compound; symmetry; system; theory; remark; substitution energy [eV]
CaPb4S5; I4/m, No. 87; Sb incorporated on the Pb sublattice (Sb_Pb), 1 out of 12; PET-MAD-S 1.6+D3(BJ) (machine-learned potential); -; 1.71
ordered Sn0.3Ge0.4Si0.3; Imm2, No. 44; Ga incorporated on the Sn sublattice (Ga_Sn) (site 2 of 3), 1 out of 9; PBEsol; -; -0.07
GeTi2; P31m, No. 157; Zn incorporated on the Ge sublattice (Zn_Ge) (site 1 of 2), 1 out of 9; mBEEF; doubtful: it includes the strain energy of another functional's geometry; 1.98
InLaNi2; Pmma, No. 51; Mg incorporated on the In sublattice (Mg_In), 1 out of 8; LDA; doubtful: it includes the strain energy of another functional's geometry; 0.63
fluorite-type PtAl2; -; Bi replacing Al, substitution level 1/16; LDA; doubtful: it includes the strain energy of another functional's geometry; 1.77
MgCdSSe; Cm; Cu substituting for Mg (next to 1 S and 3 Se), 1 in 8; r2SCAN+D3(BJ)-ATM; doubtful: it includes the strain energy of another functional's geometry; 3.25
TiNbMo; P3m1; Mn substituting for Mo, 1 in 9; MACE-MPA-0 (machine-learned potential); -; 0.14
Ge3Si; C2; As substituting for Si (next to 3 Ge and 1 Si), 1 in 6; r2SCAN; -; 0.36
2H-molybdenum ditelluride; -; Pb incorporated on the Mo sublattice (Pb_Mo), 1 out of 8; PET-OMat-S (machine-learned potential); doubtful: it includes the strain energy of another functional's geometry; 3.13
tribarium tungstate; C2/m, No. 12; H incorporated on the O sublattice (H_O) (3-fold site), 1 out of 24; r2SCAN; -; 4.75
Cd3Se2Te; Fdd2, No. 43; S incorporated on the Se sublattice (S_Se) (site 2 of 3), 1 out of 8; PBEsol; -; -0.11
delta′-niobium mononitride; P6_3/mmc, No. 194; H incorporated on the N sublattice (H_N), 1 out of 18; r2SCAN; -; 3.26
IrMoTiZr; F-43m, No. 216; Mn incorporated on the Ti sublattice (Mn_Ti), 1 out of 8; HSE06; -; 1.39
GaLiO6Si2; C2/c, No. 15; Bi incorporated on the Si sublattice (Bi_Si), 1 out of 8; SOGGA; doubtful: it includes the strain energy of another functional's geometry; 7.57
MgPb2S2Se; P3m1; Cl substituting for Se, 1 in 4; PBEsol; -; -0.34
KIBr6; C2/m; Rb substituting for K, 1 in 4; PBEsol; -; -0.09